DFT results

formula; functional; remark; Mo–N bond length in the adsorbate [Å]
Mo(NH3)P(PF3) adsorbed on the Mo/N-terminated (001) surface of β-Mo2N; rev-vdW-DF2; some starts fell apart, so it may be short-lived; 2.29